crystal, symmetry, case, functional, remark, result
cubic Li3Sb(110) contacted by hexagonal Ti5Si3(10-10), -, -, r2SCAN+rVV10 with HSE06 band edges, this method failed a lab check: a barrier's change between two metals on one substrate, electron Schottky barrier 0.508 eV; hole Schottky barrier 0.520 eV
tetragonal Ba2Nb5O9(001)/trirutile ZnSb2O6(100) interface, -, -, r2SCAN+rVV10, -, shortest distance across the interface 1.78 Å; interfacial dipole -3.11 eV
"fcc Th(110)/hexagonal AlN(11-20) interface, fit 3", -, -, r2SCAN+rVV10, -, shortest distance across the interface 2.28 Å; interfacial dipole -0.484 eV
GaN/In0.25Ga0.75N on GaN(0001), -, -, HSE06+SOC, -, barrier height for electrons going from GaN to In0.25Ga0.75N -0.660 eV; computed energy gap of GaN 3.22 eV; computed energy gap of In0.25Ga0.75N 2.30 eV
Ba4N2Br, No. 166, -, r2SCAN+rVV10, -, bulk modulus B0 28 GPa
Be2HfF8, No. 142, -, DFT (r2SCAN), -, in-plane strain for the best match to the Ge(001) substrate without symmetry breaking 1.6 %; minimum matching area on Ge(001) within 2% lattice mismatch 64 Å²; misfit strain for the best simple symmetry-preserving match to Ge(001) 1.6 %; misfit strain for the best simple lattice match to Ge(001) 1.6 %
orthorhombic ZrGe2(010)/TiO2(112) [I41/amd] interface, -, -, r2SCAN+rVV10, this method failed a lab check: work of separation, interfacial work of separation 1.93 J/m2
"InGaN (In fraction 0.25)/InAlN (In fraction 0.125) heterojunction, coherently strained to (0001)-oriented GaN", -, -, HSE06+SOC, this method failed a lab check: barrier for holes, barrier height for holes going from In0.25Ga0.75N to In0.125Al0.875N 0.725 eV
NaSr2CuTi2Ta2O12, P42/n, -, DFT (r2SCAN), -, computed E_gap 0.13 eV
tetragonal CoSn2(101)/rhombohedral Ba2BiSbO6(10-14) interface, -, -, r2SCAN+rVV10, -, shortest distance across the interface 1.91 Å; interfacial dipole 0.250 eV
cubic RbF(100)/orthorhombic Sb2Se3(100), -, -, r2SCAN+rVV10 with HSE06 band edges, -, barrier height for holes going from RbF to Sb2Se3 -2.41 eV; barrier height for electrons going from Sb2Se3 to RbF 3.99 eV
"hexagonal PbI2(0001) [4H polytype]/rhombohedral Al2O3(01-12), fit 2", -, -, r2SCAN+rVV10 with HSE06 band edges, -, barrier height for holes going from PbI2 to Al2O3 1.65 eV; barrier height for electrons going from Al2O3 to PbI2 -4.34 eV
"hexagonal Ru(0001)/rock-salt LiH(100) interface, fit 2", -, -, r2SCAN+rVV10, -, shortest distance across the interface 1.80 Å; interfacial dipole 3.81 eV
cubic SiC2N4(110)/cubic AlAs(110) interface, -, -, r2SCAN+rVV10, -, interfacial work of separation 0.772 J/m2; shortest distance across the interface 1.86 Å; interfacial dipole 0.886 eV
Fm-3m KI(100) on Pnma Sr2Si(100), -, -, r2SCAN+rVV10 with HSE06 band edges, -, barrier height for holes going from KI to Sr2Si -3.23 eV; barrier height for electrons going from Sr2Si to KI 0.685 eV
hexagonal Si3N4(11-20)/hexagonal AlN(10-10) interface, -, -, r2SCAN+rVV10, -, interfacial work of separation 1.78 J/m2; shortest distance across the interface 1.60 Å; interfacial dipole 2.76 eV
cubic SrS(100)/tetragonal RbN3(001) interface, -, -, r2SCAN+rVV10, -, interfacial work of separation 0.507 J/m2; shortest distance across the interface 2.71 Å; interfacial dipole 0.183 eV
cubic MgAl2O4(111)/hexagonal GaN(11-20) interface, -, -, r2SCAN+rVV10, -, interfacial work of separation 1.96 J/m2; shortest distance across the interface 1.79 Å; interfacial dipole -1.84 eV
Ru3ZnGaAl, No. 99, -, DFT (r2SCAN), -, cell volume per atom 13.4 Å3/atom
ZrTa2C2, R-3m, (01-18) surface, DFT (r2SCAN), -, E_surf 2.60 J/m2
ScZrTiOs2Ir, P4mm, partner: MgO(001), r2SCAN+rVV10, -, work of adhesion to the MgO(001) surface from r2SCAN with the rVV10 van der Waals correction 1.36 J/m2
bilayer with SnSe2 on top of HgI2, -, -, HSE06 with r2SCAN's spin-orbit shift, -, computed energy gap of HgI2 2.56 eV; computed energy gap of SnSe2 1.45 eV
"Pmc21 AlGaN2(100) [wurtzite (11-20)] on P63/mmc K3P(0001), fit 2", -, -, r2SCAN+rVV10, -, interfacial work of separation 0.641 J/m2; shortest distance across the interface 2.45 Å; interfacial dipole 2.66 eV
cubic SrTl(100)/rhombohedral CuInO2(01-12) interface, -, -, r2SCAN+rVV10, this method failed a lab check: work of separation, interfacial work of separation 1.49 J/m2